First-principles data

* Pu5Ga3 (I4/mcm): r2SCAN meta-GGA magnetisation 1.71 T, spin polarisation at Fermi level 52 %
* LiCe₂CuO₂Se₂ (P-4m2): r2SCAN meta-GGA mean electron mass 2.20 electron masses
* Ba₃PdP₄ (Immm): r²SCAN+rVV10 states at the Fermi level per eV per atom of its element (Ba 5d) 0.17, states at the Fermi level per eV per atom of its element (Pd 4d) 0.29, states at the Fermi level per eV per atom of its element (P 3p) 0.23
* Na₄RuH₆ (R-3c): r2SCAN meta-GGA elastic constant (C11) 58.1 GPa, elastic constant (C12) 11.6 GPa, elastic constant (C13) 1.3 GPa, elastic constant (C33) 73.6 GPa, elastic constant (C44) 11.4 GPa, elastic constant (C14) -3.5 GPa
* AgCrSnCl6 (P312): r²SCAN+U+rVV10 shifted to the HSE06 gap refractive index at long wavelengths 2.14, electronic permittivity 4.58, refractive index at 589 nm 2.33, birefringence at long wavelengths 0.009, birefringence at 589 nm 0.051, onset of direct absorption at 1 per μm 2.35 eV
* TaVPd₄ (C2/m): r2SCAN meta-GGA mean Bader charge (Ta) 1.46 e, mean Bader charge (V) 1.15 e, mean Bader charge (Pd) -0.65 e
* Rh₂BiSb (P2₁/c): r2SCAN meta-GGA bulk modulus 133 GPa
* Sr₄Zn₃In (Pmm2): r2SCAN meta-GGA states at the Fermi level 0.84 per eV per atom